freestanding (001)-oriented tetragonal HfO₂ (P42/nmc) thin film with a thickness of 6 cation layers, 3.6 × 3.6 × 5.2 Å cell setting, surface peroxide formed by adding 1 O per face per 25 Å² cell | one-shot HSE06 on r²SCAN+rVV10 orbitals and geometries (remark: not checked against measurements; it may have no barrier to the lower form; only metastable) | surface energy σ (mean of both faces, relative to the crystal and free O2 at 0 K): 1.52 J/m² | relative energy (references: bulk monoclinic P21/c and free O₂, 0 K): 556.7 meV per cation | oxygen adsorption energy E_ads per adatom in the peroxo configuration, with respect to the clean film and O₂ (exothermic if negative): 0.293 eV | IP − IP_bare (each from the bulk valence band edge and averaged over both faces): -0.06 eV
unsupported 5-cation-layer ZrO₂ (211) slab cleaved from the antipolar Pbca phase, Miller indices referred to a 10.1 × 5.3 × 5.1 Å cell, under +1.5% biaxial strain, clean surfaces | one-shot HSE06 on r²SCAN+rVV10 orbitals and geometries (remark: not checked against measurements) | surface energy σ (mean of both faces, relative to the equally strained crystal): 1.21 J/m² | total energy referenced to the zero-strain bulk monoclinic phase (space group P21/c): 429.8 meV per cation | energy of the corresponding bulk at the same strain with respect to unstrained monoclinic (P21/c) bulk: 75.3 meV per cation
freestanding (100)-oriented tetragonal Hf₀.₅Zr₀.₅O₂ (P42/nmc) thin film with a thickness of 8 cation layers, indices based on a 3.6 × 3.6 × 5.2 Å unit cell, alternating Hf/Zr layers, 3 substitution(s) of 2 F for one O per 37 Å² on each side | one-shot HSE06 on r²SCAN+rVV10 orbitals and geometries (remark: not checked against measurements; it may have no barrier to the lower form; only metastable) | surface energy σ (mean of both faces, relative to the crystal and free HF and H2O at 0 K): -0.80 J/m² | relative energy (references: monoclinic P21/c bulk, free HF and free H₂O, 0 K): -104.5 meV per cation